DFT results

| crystal | symmetry | method | result |
|---|---|---|---|
| sillenite-type Bi12AlO20 | - | r²SCAN | free-carrier plasma frequency 1.01 eV; root mean square (RMS) electron velocity on the Fermi surface 1.23 ×10⁵ m/s; ρ0 × λ 62.5 ×10⁻¹⁶ Ω m² |
| hexagonal La2Cu3Al intermetallic | P63/mmc | r²SCAN | free-carrier plasma frequency 3.57 eV; root mean square (RMS) electron velocity on the Fermi surface 4.78 ×10⁵ m/s; ρ0 × λ 18.9 ×10⁻¹⁶ Ω m²; minimum plasma energy ħω_p 3.37 eV; largest principal plasma frequency 3.67 eV; electrical resistivity times electron mean free path (ρ·λ) for transport along the best axis 17.9 ×10⁻¹⁶ Ω m² |